Simulation summary

With PBEsol on HSE06 geometries, we obtain for As on O's site in beta-Ga2O3 [C2/m] (charge 0, spin 1/2, on the O site with 3 Ga at a mean 1.91 Å, about Cs symmetry, nucleus: O with 4 Ga at 1.84 to 2.19 Å, 2.94 Å from the atom with the most spin) (remark: this charge is never the stable one) a ¹⁷O isotropic hyperfine coupling constant of -21.4 MHz, an electron–nuclear dipolar coupling constant T for ¹⁷O (A∥ = A_iso + 2T) of -5.17 MHz, a ¹⁷O quadrupolar coupling constant CQ of -2.32 MHz and a net spin within the atom's Voronoi cell of 0.033 electrons. Calculations on monoclinic (P21/c) ZrO2 with Al on 6.25% of the cation sites and compensating vacancies on 1.56% of the O sites, with the dopants filling adjacent cation planes in turn, normal to the polar phase's b axis (stress-free, Zr30Al2O63 cell) with r²SCAN+rVV10 yield an effective coordination of Al atoms of 4.6, a mean bond distance of Al to its bonded neighbours of 1.886 angstrom, an effective coordination of Zr atoms of 6.5, a mean bond distance of Zr to its bonded neighbours of 2.132 angstrom, an effective coordination of O atoms of 3.3 and a mean bond distance of O to its bonded neighbours of 2.115 angstrom. Calculations on the aqueous conversion of C3H3O4⁻ (singlet, closed by a hydrogen bond from an acidic OH to another of its oxygens, protonated at carboxyl O) to C3H3O4⁻ (singlet, protonated at carboxyl O) (ligand, in any protonation state: malonate) with r²SCAN-D4/SMD//B3LYP-D4 with no outer waters (remark: not checked against measurements) yield a standard-state Gibbs free energy change (25 °C) of 29.2 kJ/mol. With r²SCAN+rVV10, we obtain for single Mn atom on unsupported 1H-phase WS2 monolayer with one substitutional O at an upper-face S site (adsorbed from above) (remark: this method missed its lab check) a z (mid-plane of the sheet = 0) of 2.94 angstrom. With rev-vdW-DF2, we obtain for an ordered monolayer of the alcohol C18H38O (R-OH → RO* + ½ H2, R = octadecyl) on bare Cu(111) substrate (1-molecule cell, 3.64 molecules/nm²) (remark: this kind of calculation missed its lab check; such tilts were far too large) an inclination of the molecular tails to the surface normal of 48 degrees. With unimolecular rate theory on ωB97M(2)//PBE0-D3(BJ), we obtain for gaseous CH3CH2I (10 Pa in 100 Pa N2) (remark: the same calculation in ωB97M-V missed its lab check on main-group rates) a log k upper limit (base 10, k in s⁻¹) for total one-step unimolecular decomposition at 100 °C of -16.8, a log k upper limit (base 10, k in s⁻¹) for total one-step unimolecular decomposition at 200 °C of -10.2, a log k upper limit (base 10, k in s⁻¹) for total one-step unimolecular decomposition at 300 °C of -6.0, a log k upper limit (base 10, k in s⁻¹) for total one-step unimolecular decomposition at 400 °C of -3.1 and a temperature at which the maximum estimate of the total one-step unimolecular dissociation rate reaches 0.01 s⁻¹ of 450 °C. With ωB97M-V//ωB97X-D3(BJ), we obtain for the Cu(OH)⁺ + Cl + 2e⁻ channel in electron ionization of gaseous CuCl(OH) (remark: not checked against measurements) a minimum energy thermochemically required for the reaction at 0 K of 12.31 eV. With r²SCAN, we obtain for an In atom (bonded to 6 O; 3.27 Å from the defect) at an O vacancy holding two H (charge 0; as two H on metals; the missing O was bonded to 3 In and 1 Zn; nearest metals In at 1.8 Å, Zn at 2.0 Å, In at 2.2 Å, In at 2.6 Å and Ga at 3.5 Å) in non-crystalline InGaZnO4 (remark: such values missed their lab check, which had only other elements; a learned potential made the glass; includes a lasting rearrangement of the glass) a nuclear quadrupole interaction constant C_Q(¹¹⁵In) of -131 MHz and an electric field gradient asymmetry parameter of 0.70.